* Li3Cu4Ga2 (P-3m1): r2SCAN meta-GGA volume per atom 12.6 Å^3/atom
* Co2Mg3Sm4 (P2/m): r2SCAN meta-GGA (remark: 4f moments left out) d ln μ/d ln V of the magnetic moment μ 1.11, hydrostatic bulk modulus 42.8 GPa
* Pt2RhCr (P4/mmm): r2SCAN meta-GGA elastic modulus c11 364 GPa, elastic modulus c12 172 GPa, elastic modulus c13 174 GPa, elastic modulus c33 361 GPa, elastic modulus c44 147 GPa, elastic modulus c66 149 GPa
* C14H26MgO20S2 (P-1): r2SCAN+rVV10 magnitude of the S quadrupole coupling constant 3.61 MHz, highest ν_NQR(S) 1.94 MHz
* Ti2TaAlC2 (P63/mmc): r2SCAN meta-GGA ρλ figure of merit along the worst transport axis 22.1 ×10⁻¹⁶ Ω m²
* Y3PtO (Cmcm): r2SCAN meta-GGA reflectance at a wavelength of 450 nm 35 %, reflectance at a wavelength of 550 nm 49 %, reflectance at a wavelength of 633 nm 50 %, reflectance at a wavelength of 650 nm 51 %
* BaPt3Ge2 (C2/m): r2SCAN meta-GGA Ba 5d PDOS at EF (states/eV/Ba atom) 0.39, Pt 5d PDOS at EF (states/eV/Pt atom) 0.35, Ge 4s PDOS at EF (states/eV/Ge atom) 0.050, Ge 4p PDOS at EF (states/eV/Ge atom) 0.38
* Rb2NaCoH6 (Fm-3m): r2SCAN meta-GGA formation energy relative to the convex hull 23 meV atom⁻¹, cohesive energy (E_coh) 2.39 eV atom⁻¹, calculated density 3.21 g/cm3
* In2PdZr (Cmcm): r2SCAN meta-GGA Im ε_inter at ħω = 3 eV 14, Im ε_inter at ħω = 5 eV 9.6
* RaLa2Fe2O7 (I4/mmm): r2SCAN+U basal-plane hole effective mass 0.77 m₀
* AuBiO3 (Pnma): r2SCAN+rVV10 calculated direct gap Eg^dir 1.16 eV, calculated SOC-corrected band gap 1.17 eV
* AlLi4SbO6 (C2): HSE06 hybrid DFT calculated direct gap Eg^dir 6.20 eV, calculated SOC-corrected band gap 6.01 eV, calculated spin-orbit-corrected direct band-gap energy 6.20 eV